Computed values

With r2SCAN, we obtain for the (001) surface of Ta3NbNi2 (Cmmm) (no spin) a surface energy of 2.70 J/m².
With PBE0, we obtain for BaSrYAlO5 (Ima2) a computed band gap of 6.39 eV.
Calculations on Mo2OsIr2N (P3m1) with r2SCAN yield a magnetic moment of 0.00 μB per atom.
Calculations on PtRuP8F24(111) (Cmm2) with r²SCAN+rVV10 yield a surface energy of 0.10 J/m².
Calculations on Sr3GeO (Pnma) with r2SCAN yield a formation energy of -1.60 eV per atom.
Calculations on Ba4Ni2Ir3In (P2/m) with r2SCAN yield a density of 6.80 g/cm³, an energy above competing phases of 98 meV/atom, a cohesive energy of 4.33 eV/atom and a states at Fermi level of 0.73 per eV per atom.
Calculations on Li4Ni(PO4)2 (P21/c) with r²SCAN+U yield a computed band gap of 3.88 eV.
Calculations on BeGa2O4 (Fd-3m) with a fit to the RPA's screening (on r²SCAN's bands) yield an inverse range of the screening of 1.52 Å⁻¹.
Calculations on trirutile MgSb2O6(110) with r2SCAN yield an ionization energy of 7.68 eV.
Calculations on Zr9C6As4 (P-3m1) with r2SCAN yield a formation energy of -1.00 eV per atom.
With r2SCAN, we obtain for CaGeSiO5 (C2/c) a magnetic moment of 0.00 μB per atom.
With r2SCAN, we obtain for TaW2Mo2(11-20) (R-3m) a surface energy of 3.22 J/m².
Calculations on Sr3IrO6 (R-3) with r²SCAN+rVV10 yield a density of 6.25 g/cm³, an energy above competing phases of 34 meV/atom and a cohesive energy of 5.38 eV/atom.
With the study of adsorption in HSE06+D4 (starting from r²SCAN's structures), we obtain for LiCu3MgSi2S7(010) (Cc) (slab: large) (remark: at this coverage) an adsorption energy of H by HSE06+D4 of -0.12 eV.
Calculations on CsDyZnSe3 (Cmcm) with HSE06 (remark: 4f levels left out) yield a computed least direct gap of 3.09 eV and a computed band gap with spin-orbit coupling of 2.96 eV.
Calculations on Ta13InS2 (P4/mmm) with r2SCAN yield a magnetic moment of 0.00 μB per atom.
Calculations on PdAg4Au7 (P-3m1) with r2SCAN yield a volume of 17.2 Å³ per atom.
With HSE06, we obtain for Ag2S (Pn-3m) a computed least direct gap of 2.60 eV, a computed band gap with spin-orbit coupling of 2.49 eV and a density of 5.10 g/cm³. As measured, Ag2S (argentite) has a density of 7.04 g/cm³ (given as specific gravity, natural mineral). As measured, Ag2S (monoclinic, P21/c) has a band gap of 1.0 eV. As measured, Ag2S (α, monoclinic) has a band gap of 1.0 eV (298 K, approximate).
With r2SCAN, we obtain for Na6Li16Au7 (Fm-3m) a shear modulus of 15 GPa and a Young's modulus of 38 GPa.
Calculations on NiAs-type MgSe with r2SCAN yield a volume of 21.5 Å³ per atom.
Calculations on Cs2CaH2F2 (I4/mmm) with r²SCAN+rVV10 yield a magnetic moment of 0.00 μB per atom.
Calculations on Mn10Si9BN20 (I-4) with r2SCAN yield a shear modulus of 103 GPa and a Young's modulus of 264 GPa.
With r2SCAN, we obtain for LaMg2PN4 (P3121) a bulk modulus of 140 GPa.
Calculations on Ge5SeS4 (C2/m) with HSEsol yield a density of 4.85 g/cm³ and an energy above competing phases of 119 meV/atom.